Calculations on tetragonal C$_{10}$H$_6$CuN$_4$NiS$_4$ [P4$_2$/mmc] with r2SCAN+rVV10 yield a Cu 3d orbital occupancy per atom of 9.3, a normalized first moment of the occupied Cu 3d projected density of states about the VBM of -3.91 eV, a Ni 3d orbital occupancy per atom of 8.7, a normalized first moment of the occupied Ni 3d projected density of states about the VBM of -1.74 eV, a C 2p orbital occupancy per atom of 2.4 and a normalized first moment of the occupied C 2p projected density of states about the VBM of -5.98 eV.

Calculations on trigonal Sr$_2$RuGa$_6$ [P$\bar{3}$m1] with r2SCAN yield a 11 component of the elastic stiffness tensor in Voigt notation of 75.8 GPa, a 12 component of the elastic stiffness tensor in Voigt notation of 38.7 GPa, a 13 component of the elastic stiffness tensor in Voigt notation of 48.3 GPa, a 33 component of the elastic stiffness tensor in Voigt notation of 113 GPa, a 44 component of the elastic stiffness tensor in Voigt notation of 40.7 GPa and a 14 component of the elastic stiffness tensor in Voigt notation of 2.6 GPa.

With r2SCAN, we obtain for hexagonal NbAu$_2$ [P6/mmm] a niobium 4d density of states at the Fermi energy per eV per niobium atom of 0.64 and a gold 5d density of states at the Fermi energy per eV per gold atom of 0.057.

Calculations on orthorhombic Rb$_2$BeTiSe$_4$ [Fddd] with r2SCAN+rVV10 yield an electric field gradient V$_{zz}$ at Se of 9.45 ×10²¹ V/m² and an EFG asymmetry parameter η at the Se site of 0.03.

Calculations on RbBiMn2Cl8 [P-1] with r2SCAN+U+rVV10 shifted to the HSE06 gap yield a n(0) of 1.87, an ion-clamped dielectric constant of 3.49, a real refractive index (589 nm) of 1.93, a long-wavelength Δn of 0.054, a 589 nm birefringence of 0.065 and a reciprocal dispersive power of 21.

With HSE06, we obtain for trigonal SrIr$_2$As$_2$ [P3$_2$21] a computed bandgap energy of 0.5 eV.

Calculations on monoclinic ordered Hg$_{0.5}$Cd$_{0.5}$Se [Cm] with r2SCAN+rVV10 yield a computed bandgap energy of 0.2 eV.

Calculations on triclinic Li$_5$Fe$_3$Sn$_2$O$_{10}$ [P$\bar{1}$] with r2SCAN+U yield a valence-band hole effective mass at an angle of 3° to a of 21 m0.

Calculations on tetragonal Li$_6$ZnO$_4$ [P4$_2$/nmc] with HSE06 yield a computed min. direct gap of 5.50 eV and a computed band gap including spin-orbit coupling of 5.50 eV.

Calculations on Sc3Cu2In [P4/mmm] with r2SCAN yield a reflectance at a wavelength of 450 nm of 41 %, a reflectance at a wavelength of 550 nm of 45 %, a reflectance at a wavelength of 633 nm of 47 % and a reflectance at a wavelength of 650 nm of 47 %.

Calculations on orthorhombic CsPOS$_2$ [Immm] with r2SCAN+rVV10 shifted to the HSE06 gap yield a n(0) of 1.80, an ion-clamped dielectric constant of 3.24, a real refractive index (589 nm) of 1.84, a long-wavelength Δn of 0.282, a 589 nm birefringence of 0.324 and a reciprocal dispersive power of 27.

Calculations on SrAgTaS4 [P21/m] with r2SCAN+rVV10 shifted to the HSE06 gap yield a n(0) of 2.44, an ion-clamped dielectric constant of 5.95, a real refractive index (589 nm) of 2.61, a long-wavelength Δn of 0.148, a 589 nm birefringence of 0.183 and a reciprocal dispersive power of 9.9.

With r2SCAN, we obtain for tetragonal YPd$_3$Ga$_4$ [P4/mmm] an Im ε$_{inter}$ at ħω = 0.5 eV of 73, an Im ε$_{inter}$ at ħω = 0.75 eV of 47, an Im ε$_{inter}$ at ħω = 1 eV of 36, an Im ε$_{inter}$ at ħω = 1.25 eV of 21, an Im ε$_{inter}$ at ħω = 1.5 eV of 14 and an Im ε$_{inter}$ at ħω = 2 eV of 9.7.

With r2SCAN, we obtain for TaMoB2 [Amm2] a K$_0$ of 312 GPa.

Calculations on RhIrZn2 [Cm] with r2SCAN yield a 400–700 nm absorption cross section per volume of a sphere in water in the small-particle limit of 12 μm²/μm³ and a 700–1350 nm absorption cross section per volume of a sphere in water in the small-particle limit of 4.1 μm²/μm³.

Calculations on monoclinic Tl$_3$Al$_7$S$_{12}$ [P2$_1$] with HSE06 yield a computed min. direct gap of 3.68 eV, a computed band gap including spin-orbit coupling of 3.30 eV and a computed lowest direct bandgap including spin-orbit interaction of 3.46 eV.